First-principles data

HSE gives Ti substituting for Nb (8-fold site) in NaNb3O8 [Ibam] (1 in 6) (remark: doubtful: it includes the strain energy of another functional's geometry) a substitution energy of 2.6 eV.